DFT results

We ran HSE on an O vacancy with added N near the interface of amorphous HfO2 on amorphous SiO2 (0.3 Å into the amorphous HfO2 from interface 1) (remark: one site in one model; this method missed its lab check) and found that its (+1/-1) charge transition level above the VBM of amorphous HfO$_{2}$ is 1.63 eV.